At the HSE06 level, the (1 1 0) facet of monoclinic TaMo₂Si₆ (tantalum molybdenum silicide) (C2/m, #12) (8.5 Å thin film) shows a calculated band gap of 0.00 eV.
At the PBEsol+SOC level, monoclinic PrRuSi₂ (praseodymium ruthenium silicide) (P2₁/m, #11) shows a calculated band gap of 0.00 eV.
At the HSE06 level, rhombohedral Nb₂WTiC₄ (niobium tungsten titanium carbide) (R3m, #160) shows a calculated band gap of 0.00 eV.
At the HSEsol level, triclinic Pt1 Se4 Te1 (P1̄, #2) shows a calculated band gap of 0.00 eV.